Calculated properties

Compound, Symmetry, Functional, Remark, Excess enthalpy over a mechanical mixture of P6322 CaRuO3 and P6322 MgRuO3 [meV/atom], Poisson's ratio from the Hill-averaged bulk and shear moduli, Isotropic aggregate VP [km s⁻¹], Transverse elastic wave velocity in the polycrystal [km s⁻¹], θD from the mean sound velocity [K]
CaMgRu2O6, "P312, #149", DFT (PBEsol), not the ground state, 15.05, 0.311, 6.238, 3.268, 475.6